Compound & Symmetry & Method & Result \\
\hline
MgRhPt2 & P4/mmm, No. 123 & r²SCAN & ρλ along the worst axis 8.49 ×10⁻¹⁶ Ω m² \\
Ba3Pd4Si4 & Immm, No. 71 & r²SCAN & ρλ along the worst axis 37.6 ×10⁻¹⁶ Ω m² \\
Rb3NpV2Se6 & C2/m, No. 12 & r2SCAN+rVV10 & ρλ along the worst axis 300 ×10⁻¹⁶ Ω m²; charge-current spin polarization Pj 100 % \\
Sr2Al2Si & C2/m, No. 12 & r²SCAN & ρλ along the worst axis 203 ×10⁻¹⁶ Ω m² \\
SrPtGeSi2 & I4mm, No. 107 & r²SCAN & ρλ along the worst axis 22.0 ×10⁻¹⁶ Ω m² \\
RhSnS3 & P2_1/m, No. 11 & r2SCAN+rVV10 & ρλ along the worst axis 65.5 ×10⁻¹⁶ Ω m² \\
Zr5SiSb2 & I4/mcm, No. 140 & r²SCAN & ρλ along the worst axis 31.1 ×10⁻¹⁶ Ω m² \\
MgNiBi & P4/nmm, No. 129 & r²SCAN & ρλ along the worst axis 21.5 ×10⁻¹⁶ Ω m² \\
Y5ScCu4 & P4/mmm, No. 123 & r²SCAN & ρλ along the worst axis 124 ×10⁻¹⁶ Ω m² \\
LaNiSi & P6_3/mmc, No. 194 & r²SCAN & ρλ along the worst axis 26.8 ×10⁻¹⁶ Ω m² \\
Ca3Au2Sn3 & Cmcm, No. 63 & r²SCAN & ρλ along the worst axis 35.3 ×10⁻¹⁶ Ω m² \\
Sr2Rh5As4 & Fmmm, No. 69 & r²SCAN & ρλ along the worst axis 46.3 ×10⁻¹⁶ Ω m² \\